Computed values

Formula & Space group & System & Functional & E_vac − E_CBM [eV] \\
\hline
orthorhombic MgGeN2 & Pna21 & (100) surface, 8.3 Å film & LDA & 3.73 \\
2H-CdI2 & P-3m1 & sheet, 4 layers & LDA & 4.03 \\